Computed values

Crystal; Symmetry; Case; Method; Remark; Isotropic hfcc a(³¹P) [MHz]; Dipolar ³¹P hyperfine coupling T (A∥ = A_iso + 2T) [MHz]
zinc-blende GaP; F-43m, no. 216; Ga interstitial, charge 0, spin 1/2, about Cs symmetry, nucleus: P with 4 Ga at 2.33 to 2.36 Å, 5.16 Å from the atom with the most spin; PBEsol on HSE06 geometries; "this charge is never the stable one; the state is in doubt; the isotropic part lacks core polarization; in a test radical the isotropic part was over 25% off the all-electron value"; 54.5; 3.55
wurtzite GaN; -; H interstitial paired with a P atom occupying a N lattice site, charge 0, spin 1/2, about Cs symmetry, nucleus: P with 1 H at 1.69 Å and 4 Ga at 2.22 to 2.27 Å, part of the defect, 1.69 Å from the atom with the most spin; PBEsol on HSE06 geometries; "this charge is never the stable one; the isotropic part lacks core polarization; in a test radical the isotropic part was over 25% off the all-electron value"; 294; 29.8
α-quartz SiO2; P3221, no. 154; H interstitial paired with a P atom occupying a Si lattice site, charge -1, spin 1/2, about C1 symmetry, nucleus: P with 1 H at 1.44 Å and 4 O at 1.67 to 1.77 Å, part of the defect and with the most spin; PBEsol on HSE06 geometries; "this charge is never the stable one; the isotropic part lacks core polarization; in a test radical the isotropic part was over 25% off the all-electron value"; 2414; 133
4H-SiC; P63mc, no. 186; C vacancy defect paired with a P atom occupying a Si lattice site, 4H polytype, charge +2, spin 1/2, on the quasi-cubic site of C and the quasi-cubic site of Si, about C3v symmetry, nucleus: P with 3 C at 1.81 Å, part of the defect and with the most spin; HSE06; the isotropic part lacks core polarization; 1039; 148
zinc-blende InP; F-43m, no. 216; In vacancy defect, charge 0, spin 1/2, about Cs symmetry, nucleus: P with 4 In at 2.54 to 2.62 Å, 6.15 Å from the atom with the most spin, mean of 2 alike; PBEsol on HSE06 geometries; "a lower, rearranged state exists; the state is in doubt; the isotropic part lacks core polarization; in a test radical the isotropic part was over 25% off the all-electron value"; 146; 7.01
β-Si3N4; -; P atom occupying a Si lattice site paired with a C atom occupying a Si lattice site, charge 0, spin 1/2, about C1 symmetry, nucleus: P with 4 N at 1.54 to 1.69 Å, part of the defect, 3.36 Å from the atom with the most spin; r²SCAN on HSE06 geometries; the isotropic part lacks core polarization; 6.28; -1.08
beta-Ga2O3; C2/m, no. 12; P atom occupying an O lattice site, charge +2, spin 1/2, on the O site with 3 Ga at a mean 1.91 Å, about C1 symmetry, nucleus: P with 1 O at 1.64 Å and 2 Ga at 2.24 to 2.38 Å, part of the defect and with the most spin; r²SCAN on HSE06 geometries; "this charge is never the stable one; the isotropic part lacks core polarization"; 305; 239
InGaZnO4; P2/m, no. 10; P atom occupying an O lattice site, Ga and Zn ordered in rows, charge 0, spin 1/2, on the O site with 2 Ga and 2 Zn at a mean 2.03 Å, about Cs symmetry, nucleus: P with 2 Ga at 2.21 Å and 2 Zn at 2.22 to 2.42 Å, part of the defect and with the most spin; DD-PBE0 on HSE06 geometries; "this charge is never the stable one; the isotropic part lacks core polarization"; 197; 235
MgO; Fm-3m, no. 225; P atom occupying an O lattice site, charge 0, spin 1/2, about D3d symmetry, nucleus: P with 6 Mg at 2.31 Å, part of the defect and with the most spin; DD-PBE0 on HSE06 geometries; the isotropic part lacks core polarization; -4.62; 259
zinc-blende GaAs; -; P atom occupying a Ga lattice site, charge +1, spin 1/2, about C3v symmetry, nucleus: P with 4 As at 2.42 to 2.46 Å, part of the defect, 2.46 Å from the atom with the most spin; DD-PBE0 on HSE06 geometries; the isotropic part lacks core polarization; 2639; 8.82
sinoite (Si2N2O); -; H interstitial paired with a P atom occupying a Si lattice site, charge -1, spin 1/2, about C1 symmetry, nucleus: P with 1 O at 1.63 Å and 1 N at 1.76 Å, part of the defect and with the most spin; HSE06; "this charge is never the stable one; the isotropic part lacks core polarization"; 247; 309